Computed values

Formula; Symmetry; System; Functional; Result; expt.
UNiSb2; P4/nmm, No. 129; (101) slab, 7.7 Å film; PBEsol; "mean nearest-neighbor separation 2.680 Å; geometric slab thickness excluding atomic radii 7.274 Å; minimum atomic pair distance r_min 2.492 Å"; -
CaMg5As4; P-3m1, No. 164; -; PET-OMAD-S (machine-learned potential); "C44 31.39 GPa; Poisson's ratio from the Hill-averaged bulk and shear moduli 0.263; longitudinal wave velocity of the polycrystalline aggregate 5.105 km s⁻¹; isotropic aggregate V_S 2.895 km s⁻¹; Debye temperature Θ_D from the average sound velocity 342.4 K"; -
ScNi2Al2; P4/nmm, No. 129; (100) slab, 7.6 Å film; r2SCAN+rVV10; mean density of states in a window of roughly ±0.2 eV centred on E_F 0.503 states/eV per atom; -
InAl4As4Sb; R3m, No. 160; -; PBEsol; m_e* 0.08 m_e; -
Nb2NiAs; P21/m; (010) surface, 5.4 Å film; r²SCAN; calculated energy band gap 0.00 eV; -
1T'-TaTe2; C2/m; -; r2SCAN+D3(BJ); mean Te–neighbor distance (3 nearest neighbors) 2.802 Å; -
Sr2Zn6Sn3; P31m, No. 157; neutral Sr_Sn defect, 33-atom cell; HISS+SOC; mean density of states in a window of roughly ±0.4 eV centred on E_F 0.192 states/eV per atom; -
4H-ZnS; -; As_Zn defect (site 2 of 2), 1 in 16; B3PW91; "calculated largest eigenvalue gap in the neighborhood of the Fermi level 1.496 eV; calculated HOMO-LUMO gap 0.000 eV; total spin magnetic moment of the cell 1 μB; largest local magnetic moment (spin contribution) 0.323 μB"; undoped ZnS (4H, P63mc): band gap 3.85 eV